Task: estimate the PET-MAD-S 1.6 (machine-learned potential) result for neutral antisite S on the Pb sublattice (site 3 of 3) in SnPb5S4Se2 (P2/m, no. 10) (24-atom cell, chemical potentials of the pure elements).
Answer: E_f 3.00 eV

Q: What does DFT (r2SCAN) give for a neutral Ge monovacancy (site 3 of 3) in Ge7SeTe6 (R3, no. 146) (28-atom cell, chemical potentials of the pure elements)?
A: The E_f is 0.34 eV.

Task: estimate the DFT (r2SCAN) result for neutral antisite Si on the Ti sublattice in C54-titanium disilicide (36-atom supercell, Si-rich conditions) (remark: doubtful: it includes the strain energy of another functional's geometry).
Answer: E_f 3.20 eV

Task: estimate the MACE-MPA-0 (machine-learned potential) result for a neutral In monovacancy (next to 2 As and 2 P) in In3Ga3PAs5 (Pmm2, no. 25) (24-atom cell, chemical potentials of the pure elements).
Answer: E_f 2.47 eV

Q: What does DFT (r2SCAN) give for a neutral Al monovacancy in AgPdAl2 (Fm-3m, no. 225) (32-atom cell, chemical potentials of the pure elements) (remark: doubtful)?
A: The E_f is 0.58 eV.

Task: estimate the SevenNet-0 (machine-learned potential) result for a neutral Ta vacancy in Ta2Si (I4/mcm) (24-atom cell, Si-rich).
Answer: E_f 1.56 eV

Q: What does DFT (PBEsol) give for a neutral Nb vacancy (site 1 of 2) in Ta2Nb3N5 (P-6m2) (40-atom cell, from the pure elements)?
A: The E_f is 4.03 eV.

Task: estimate the PET-OMat-S (machine-learned potential) result for neutral C in an interstitial position in C15 Laves phase BaRh2 (24-atom supercell, Ba-rich conditions).
Answer: E_f -1.05 eV